Simulation summary

PBEsol gives Be3Zn3TeSe5 in Cm (remark: doubtful: it relaxed to a cell whose proportions differ from the given one's by over 8%) an energy of formation of -0.61 eV per atom.